Crystal & Functional & Remark & Reaction energy (each species adsorbed separately) [eV] \\
\hline
the reaction AlH(N(CH3)2)* → AlH* + N(CH3)2* on Al-terminated NiAl(100) & optB88-vdW//rev-vdW-DF2 & this method puts whole depositions too far uphill & -0.30 \\